First-principles data

monoclinic hafnium dioxide [P2_1/c], (Ta_Hf–In_Hf) defect complex, charge-state-specific ground-state geometry | HSE06 (remark: the supercell may bias an open shell's anisotropy; not checked against measurements) | (0/-1) charge transition level above the VBM at -1.5% hydrostatic volume change 4.847 eV | (0/-1) charge transition level above the VBM at +1.5% hydrostatic volume change 4.736 eV | ε(0/-1) − E_VBM at -2% biaxial (001) strain 4.929 eV | ε(0/-1) − E_VBM at +2% biaxial (001) strain 4.676 eV | ε(0/-1) − E_VBM under [100] uniaxial stress at -1% strain 4.836 eV | ε(0/-1) − E_VBM under [100] uniaxial stress at +1% strain 4.726 eV